Q: What does rev-vdW-DF2 give for the reaction IrO(EtCp)* → Ir(EtCp)* + O* on Ir(111)?
A: The iridium-oxygen distance in the activated complex (bond being broken) is 2.45 Å, the imaginary frequency of the transition state (magnitude, rigid slab) is 265 cm^-1, the Q_ads^TS (Bader, net) is -0.29 e and the ZPE correction to the forward barrier is 0.01 eV.

Task: estimate the rev-vdW-DF2 result for the reaction Ir(CH3C(O)CHC(CH2)O)(CO)2* → Ir(CO)2* + CH3C(O)CHC(CH2)O* on Al/Ir-terminated IrAl(110).
Answer: iridium-oxygen distance in the activated complex (bond being broken) 2.27 Å, imaginary frequency of the transition state (magnitude, rigid slab) 89 cm^-1, Q_ads^TS (Bader, net) -1.35 e and ZPE correction to the forward barrier -0.04 eV